First-principles data

compound & space group & theory & result \\
\hline
Mn3Co2Ni & P-3m1 & r2SCAN meta-GGA & highest magnetic moment on any atom 3.31 μB; net magnetization 2.16 T; magnitude of the spin polarization at the Fermi level 85 %; E(lowest non-FM order) − E(FM) 78 meV per magnetic atom \\
O2 V1 & I-4m2 & r2SCAN meta-GGA & highest magnetic moment on any atom 0.76 μB; net magnetization 0.00 T; magnitude of the spin polarization at the Fermi level 0.00 %; E(lowest non-FM order) − E(FM) -15 meV per magnetic atom \\
Mn2 O3 Sr1 & P-3m1 & r2SCAN+U & highest magnetic moment on any atom 4.31 μB; net magnetization 0.00 T; E(lowest non-FM order) − E(FM) -38 meV per magnetic atom \\
Bi2 Cu1 Fe1 O6 & R3 & r2SCAN+U & highest magnetic moment on any atom 3.77 μB; net magnetization 0.29 T; E(lowest non-FM order) − E(FM) -198 meV per magnetic atom \\